Simulation summary

Crystal; Symmetry; System; Theory; Remark; γ_surf [J m-2]
Mg2Cd2ZnS5; Cm; (010) face, 8.0 Å slab; r²SCAN; -; 0.54
BaZnSn2; Cmcm; (001) face, 9.5 Å slab; PET-MAD-S 1.6 (machine-learned potential); -; 0.57
K2VCl3F; Immm; (010) face, 7.3 Å slab; r²SCAN; not the ground state; 0.34
MgNi2Cu3; R-3m; (0001) face, 12.5 Å slab; MACE-MPA-0 (machine-learned potential); -; 1.03
Bi2O2Se; C2/c; (001) face, 11.5 Å slab; MACE-MPA-0 (machine-learned potential); -; 0.40
Sc3Ir2Zn; P4/mmm; (101) face, 12.1 Å slab; HSE12; doubtful: it includes the strain energy of another functional's geometry; 2.20
VPd2; Immm; (100) face, 12.1 Å slab; MEAM (force field); -; 2.23
V3CoNi2; P4/mmm; (110) face, 7.1 Å slab; HSE; doubtful: it includes the strain energy of another functional's geometry; 2.90
Rh3Ni; Pmmm; (110) surface, 10.8 Å film; r²SCAN; -; 2.20
TiPd7; I4/mmm; (100) surface, 9.7 Å film; r²SCAN; -; 1.86
CsKC2; Pnma; (010) face, 11.7 Å slab; r2SCAN+SOC; doubtful: it includes the strain energy of another functional's geometry; 0.28
KTlO; C2/m; (010) surface, 7.2 Å film; LDA; doubtful: it includes the strain energy of another functional's geometry; 0.35
BaIrIn2; Cmcm; (001) face, 4.0 Å slab; r2SCAN+SOC; doubtful: it includes the strain energy of another functional's geometry; 0.85
TaNiSi; P-62m; (10-10) surface, 15.9 Å film; SevenNet-l3i5 (machine-learned potential); -; 2.51
Pd2AuBi4; R-3m; (10-11) surface, 3.9 Å film; LDA; doubtful: it includes the strain energy of another functional's geometry; 0.61
ScHfCo2; P4/mmm; (110) face, 6.6 Å slab; HSE; doubtful: it includes the strain energy of another functional's geometry; 2.03
TiIrGe; P-6m2; (11-20) face, 4.2 Å slab; r²SCAN; -; 1.91
Ca2Ag; I4/mmm; (100) face, 3.7 Å slab; GGA-PBEsol; -; 0.77
ZrMn2B2; I4/mmm; (100) surface, 10.1 Å film; GGA-PBEsol; -; 3.19
MgSc2Hf; R-3m; (10-10) surface, 5.5 Å film; HSE; doubtful: it includes the strain energy of another functional's geometry; 1.32
VSnO4; I41md; (100) face, 9.8 Å slab; PET-OMat-S (machine-learned potential); -; 0.69
Ca2AsH; P4/nmm; (001) surface, 8.1 Å film; HSE; -; 0.59
Ca2SnTe3; P-3m1; (11-20) face, 13.4 Å slab; GGA-PBEsol; -; 0.54
Ca3Pd2Au; Cmmm; (010) face, 22.2 Å slab; MS-B86bl; doubtful: it includes the strain energy of another functional's geometry; 0.69
Fe5Ir; P4/mmm; (101) surface, 8.0 Å film; GGA-PBEsol; -; 2.94
K2NiO2; I4/mmm; (110) face, 11.1 Å slab; GGA-PBEsol; -; 0.21
TaZn8; I4/mmm; (100) face, 16.3 Å slab; WC; doubtful: it includes the strain energy of another functional's geometry; 1.43
L12 TiAl3; Pm-3m; (111) face, 6.8 Å slab; r²SCAN; -; 1.19
Ca3PdIn3Ge2; P-62m; (10-10) surface, 12.6 Å film; HSE; doubtful: it includes the strain energy of another functional's geometry; 0.92
Hf4AlC2Se; P-6m2; (11-20) surface, 5.0 Å film; MACE-MPA-0 (machine-learned potential); -; 1.93
SrPd2InSi; P4/nmm; (100) surface, 8.7 Å film; rev-vdW-DF2; doubtful: it includes the strain energy of another functional's geometry; 1.02
hexagonal Ti3Sn; -; (10-11) face, 10.3 Å slab; LDA; doubtful: it includes the strain energy of another functional's geometry; 2.22